Simulation summary

crystal & space group & method & volume [Å³/atom] \\
\hline
orthorhombic Ta₂ReCoP₂ & Pmc2₁, #26 & DFT-r2SCAN & 13.5 \\